Computed values

r2SCAN+rVV10 gives Pd₂TeCl₂ in C2/c a density of 5.82 g/cm³, an energy above competing phases of 21 meV/atom and a cohesive energy of 3.38 eV/atom. r²SCAN predicts that SrAl₄O₇ (strontium dialuminate) in C2/c has a density of 3.25 g/cm³, an energy above competing phases of 12 meV/atom and a cohesive energy of 6.32 eV/atom. As measured, SrAl4O7 (β, orthorhombic, Cmme) has a density of 4.84 g/cm³ (single crystal, X-ray density, phase prepared at high pressure). r2SCAN+rVV10 gives Ga₄SnTeSe₃ in Pnma a density of 5.33 g/cm³, an energy above competing phases of 29 meV/atom and a cohesive energy of 3.43 eV/atom. r²SCAN predicts that Na₃Ir₄As₄ in I4̄3m has a density of 8.89 g/cm³, an energy above competing phases of 26 meV/atom, a cohesive energy of 4.35 eV/atom and a states at Fermi level of 0.35 per eV per atom. r2SCAN+rVV10 gives La₃BiO₄Br₄ in Pmm2 a density of 6.60 g/cm³, an energy above competing phases of 2 meV/atom and a cohesive energy of 5.54 eV/atom. r2SCAN+rVV10 predicts that NaAlSeS in Cc has a density of 2.81 g/cm³, an energy above competing phases of 2 meV/atom and a cohesive energy of 3.97 eV/atom. r²SCAN gives holmium dititanate pyrochlore a density of 7.03 g/cm³. In experiments on Ho2Ti2O7 (Fd-3m), the density is 6940 kg/m³. r²SCAN predicts that Cs2RbAlF6 in Fm-3m has a density of 4.44 g/cm³, an energy above competing phases of -26 meV/atom and a cohesive energy of 4.54 eV/atom. optB86b-vdW gives NaTaNbSe₄ in P3m1 a density of 6.68 g/cm³, an energy above competing phases of 53 meV/atom and a states at Fermi level of 0.52 per eV per atom. r²SCAN gives Na₂MgF₄ in Pbam a density of 2.97 g/cm³, an energy above competing phases of 12 meV/atom and a cohesive energy of 4.39 eV/atom. r2SCAN+rVV10 gives InTeCl (indium telluride chloride) in P2₁/c a density of 4.98 g/cm³, an energy above competing phases of -3 meV/atom and a cohesive energy of 3.04 eV/atom. r²SCAN predicts that CaCd₂Ge₂ in I4/mmm has a density of 5.95 g/cm³, a cohesive energy of 2.68 eV/atom and a states at Fermi level of 0.378 per eV per atom. r²SCAN predicts that PtBeZn in F4̄3m has a density of 9.86 g/cm³, an energy above competing phases of 333 meV/atom, a cohesive energy of 3.91 eV/atom and a states at Fermi level of 0.28 per eV per atom. r2SCAN+rVV10 predicts that TiW₂NiB₃ in C2/m has a density of 11.80 g/cm³, an energy above competing phases of 35 meV/atom, a cohesive energy of 7.14 eV/atom and a states at Fermi level of 0.41 per eV per atom. r2SCAN+rVV10 predicts that Yb₂CdSb₂ in Cmc2₁ has a density of 8.41 g/cm³, an energy above competing phases of 16 meV/atom, a cohesive energy of 3.20 eV/atom and a states at Fermi level of 0.25 per eV per atom. r²SCAN predicts that Th₂In in I4/mcm has a density of 10.39 g/cm³, an energy above competing phases of 8 meV/atom, a cohesive energy of 5.04 eV/atom and a states at Fermi level of 0.81 per eV per atom. r2SCAN+rVV10 gives Ca₂Rh₃Ir in R3̄m a density of 9.22 g/cm³, an energy above competing phases of 9 meV/atom, a cohesive energy of 5.36 eV/atom and a states at Fermi level of 0.78 per eV per atom. r2SCAN+rVV10 predicts that Cs₂LiScI₆ in P3̄m1 has a density of 4.51 g/cm³, an energy above competing phases of -13 meV/atom and a cohesive energy of 3.22 eV/atom. r2SCAN+rVV10 predicts that CsK₂P in Fm3̄m has a density of 3.09 g/cm³, an energy above competing phases of 1 meV/atom and a cohesive energy of 1.90 eV/atom. r²SCAN gives ordered Mg₀.₅Hg₀.₅Se in I4̄2d a density of 5.71 g/cm³, an energy above competing phases of 17 meV/atom and a cohesive energy of 2.66 eV/atom. r²SCAN predicts that Yb₃Ga₈ in Immm has a density of 8.05 g/cm³, an energy above competing phases of 12 meV/atom, a cohesive energy of 3.16 eV/atom and a states at Fermi level of 0.58 per eV per atom. r²SCAN predicts that SrAg₂Sb₂ in I4/mmm has a density of 6.89 g/cm³, an energy above competing phases of 36 meV/atom, a cohesive energy of 3.02 eV/atom and a states at Fermi level of 0.21 per eV per atom. r²SCAN predicts that beta-NaFeO2-type LISe has a density of 4.39 g/cm³, an energy above competing phases of -72 meV/atom and a cohesive energy of 3.31 eV/atom. In the lab, it shows a density of 4.47 g/cm³ (orthorhombic). r2SCAN+rVV10 predicts that SrBPO₅ (strontium borophosphate) in P3₁21 has a density of 3.80 g/cm³, an energy above competing phases of -27 meV/atom and a cohesive energy of 6.21 eV/atom. As measured, it has a density of 3.77 g/cm³ (trigonal, experimental density).